When cyclo[CH(SiCl2)CHCHCHCH] adsorbed on Si-terminated ZrSi2(021) (axes c < a < b) is calculated with rev-vdW-DF2, the net Bader charge on the adsorbate is -1.19 e, the work function change on adsorption (one adsorbate per 0.92 nm²) is -0.60 eV and the highest harmonic wavenumber of the adsorbate is 3134 cm-1.
When C2 adsorbed on CO-precovered Ru(0001) with 7.9 CO per nm² (1.02 nm² surface supercell) is calculated with rev-vdW-DF2, the net Bader charge on the adsorbate is -0.84 e, the work function change on adsorption is 0.31 eV and the highest harmonic wavenumber of the adsorbate is 1296 cm-1.
When C$_{2}$H$_{2}$ on the Si-precovered (7.3 atoms nm⁻²), Si-terminated tetragonal MoSi$_{2}$(112) surface (1.24 nm² surface supercell) is calculated with rev-vdW-DF2 (remark: the surface itself rearranges; the layer rearranges into a lower form than its reference; the search may have missed a lower arrangement of the layer), the net Bader charge on the adsorbate is -1.36 e, the work function change on adsorption is -0.25 eV and the highest harmonic wavenumber of the adsorbate is 3019 cm-1.
When NH3 adsorbed on bare rutile GeO2(110) (coverage 0.93 per nm², intact) is calculated with r2SCAN+rVV10, the net Bader charge on the adsorbate is 0.20 e and the vacuum level shift on adsorption is -1.00 eV.
We ran rev-vdW-DF2 on CH$_{3}$NCH(ads) on HfSi(210) (Si-term., b < c < a) and found that its net Bader charge on the adsorbate is -1.40 e, its work function change on adsorption (one adsorbate per 1.07 nm²) is -0.35 eV and its highest harmonic wavenumber of the adsorbate is 2993 cm-1.
When CH$_{3}$C(O)$_{2}$CHC(C)O_ads on molybdenum (110) is calculated with rev-vdW-DF2, the net Bader charge on the adsorbate is -2.78 e, the work function change on adsorption (one adsorbate per 1.12 nm²) is -0.31 eV and the highest harmonic wavenumber of the adsorbate is 3048 cm-1.
When WF$_{6}$ on clean TiN(100) (adsorbed as the whole molecule, 0.86 per square nanometre) is calculated with r2SCAN+rVV10, the net Bader charge on the adsorbate is -1.37 e and the work function change on adsorption is 2.04 eV.
We ran rev-vdW-DF2 on the RhCl(PF3) adsorbate on the Al/Rh-terminated RhAl(110) facet (remark: some starts fell apart, so it may be short-lived) and found that its net Bader charge on the adsorbate is -1.25 e, its work function change on adsorption (one adsorbate per 1.01 nm²) is 0.45 eV and its highest harmonic wavenumber of the adsorbate is 806 cm-1.
We ran rev-vdW-DF2 on atomic H adsorbed on Al-terminated RuAl(100) precovered with 9.3 Al per nm² (1.07 nm² surface supercell) and found that its net Bader charge on the adsorbate is -0.44 e, its work function change on adsorption is -0.02 eV and its highest harmonic wavenumber of the adsorbate is 1636 cm-1.
When GeEt4 adsorbed on α-cristobalite SiO2(101) with 4.9 single silanols per nm² (coverage 0.61 per nm², intact) is calculated with r2SCAN+rVV10, the net Bader charge on the adsorbate is 0.02 e and the vacuum level shift on adsorption is -0.21 eV.
When SiH$_{2}$Cl$_{2}$ on clean InP(110) (adsorbed as the whole molecule, 0.68 per square nanometre) is calculated with r2SCAN+rVV10 (remark: at best metastable, as a reacted form is lower in r2SCAN+rVV10), the net Bader charge on the adsorbate is -0.15 e and the vacuum level shift on adsorption is 0.11 eV.
When F on freestanding ML-WSe$_{2}$ (adsorbate density 0.66 nm^-2) is calculated with r2SCAN+rVV10, the net Bader charge on the adsorbate is -0.58 e, the vacuum level shift on adsorption is 0.37 eV and the magnitude of the adsorbate's Hirshfeld spin moment is 0.29 μB.
When CHC adsorbate on the aluminum-terminated (001) face of θ-CuAl$_{2}$ is calculated with rev-vdW-DF2 (remark: the surface itself rearranges), the net Bader charge on the adsorbate is -2.52 e, the work function change on adsorption (one adsorbate per 1.46 nm²) is 0.05 eV and the highest harmonic wavenumber of the adsorbate is 2888 cm-1.
When SiMe3(OEt) adsorbed on diamond(100)-(2×1), with one H on each dimer atom (adsorbed as the whole molecule, 0.99 per square nanometre) is calculated with r2SCAN+rVV10, the net Bader charge on the adsorbate is -0.01 e and the vacuum level shift on adsorption is -0.22 eV.
When NbCl5 adsorbed on bare Cu(111) (coverage 1.14 per nm², intact) is calculated with r2SCAN+rVV10, the net Bader charge on the adsorbate is -0.92 e, the work function change on adsorption is 0.46 eV and the magnitude of the adsorbate's Hirshfeld spin moment is 1.23 μB.
When SiHOC(CH$_{3}$)(CHC(CH$_{3}$)(O)) adsorption on Co/Si-terminated CoSi$_{2}$(110) is calculated with rev-vdW-DF2, the net Bader charge on the adsorbate is -1.65 e, the work function change on adsorption (one adsorbate per 1.21 nm²) is -0.69 eV and the highest harmonic wavenumber of the adsorbate is 3030 cm-1.
When cyclo[C(CH2CH3)CH2CH2CHCH] adsorbed on Si-terminated NiSi2(111) is calculated with rev-vdW-DF2, the net Bader charge on the adsorbate is -0.55 e, the work function change on adsorption (one adsorbate per 1.15 nm²) is -0.44 eV and the highest harmonic wavenumber of the adsorbate is 3086 cm-1.
We ran rev-vdW-DF2 on Al(N(CH3)3) adsorbed on W(110) and found that its net Bader charge on the adsorbate is 1.07 e, its work function change on adsorption (one adsorbate per 1.14 nm²) is -1.87 eV and its highest harmonic wavenumber of the adsorbate is 3039 cm-1.
We ran r2SCAN+rVV10 on Si(nPr)Cl3 adsorbed on hydroxylated anatase TiO2(001), with 4.7 terminal OH per nm² (adsorbed as the whole molecule, 0.78 per square nanometre) (remark: the real surface's reconstruction is left out) and found that its net Bader charge on the adsorbate is 0.18 e and its vacuum level shift on adsorption is -0.06 eV.
When RhCl(CO)$_{2}$ on Si-precovered Rh(111) (9.9 Si/nm²) (1.01 nm² surface supercell) is calculated with rev-vdW-DF2 (remark: a pose with a barely broken bond is lower; an adsorbed state may be short-lived; it may split as it lands), the net Bader charge on the adsorbate is -2.31 e, the work function change on adsorption is -0.18 eV and the highest harmonic wavenumber of the adsorbate is 2030 cm-1.
When adsorbed HfI$_{4}$ on a-Si$_{2}$N$_{2}$O with coverages of 1.7 nm⁻² NH$_{2}$, 3.4 nm⁻² OH and 3.4 nm⁻² NH (adsorbed as the whole molecule, 0.85 per square nanometre) is calculated with r2SCAN+rVV10 (remark: one small patch, and a learned potential made the glass; the surface is metastable, as it has a lower form; a bond of the surface opens), the net Bader charge on the adsorbate is -0.08 e and the vacuum level shift on adsorption is 1.84 eV.
We ran rev-vdW-DF2 on CH$_{3}$CCCCH$_{2}$ on the Ru/Si-terminated CsCl-type RuSi(110) surface and found that its net Bader charge on the adsorbate is -1.61 e, its work function change on adsorption (one adsorbate per 0.97 nm²) is -0.68 eV and its highest harmonic wavenumber of the adsorbate is 3100 cm-1.
We ran rev-vdW-DF2 on adsorbed SiHCl$_{3}$ on CoSi(100) (mixed Co/Si termination, O precoverage 7.7 nm⁻²) (1.17 nm² surface supercell) (remark: the surface itself rearranges; the layer rearranges into a lower form than its reference; an adsorbed state may be short-lived; it may split as it lands; the layer has a lower arrangement that the search missed) and found that its net Bader charge on the adsorbate is 0.08 e, its work function change on adsorption is -0.49 eV and its highest harmonic wavenumber of the adsorbate is 2239 cm-1.
When Al(CH$_{3}$CH(CH$_{2}$)CH$_{3}$)F* on Al/Co-terminated CoAl(110) is calculated with rev-vdW-DF2, the net Bader charge on the adsorbate is 0.24 e, the work function change on adsorption (one adsorbate per 0.91 nm²) is -0.16 eV and the highest harmonic wavenumber of the adsorbate is 2998 cm-1.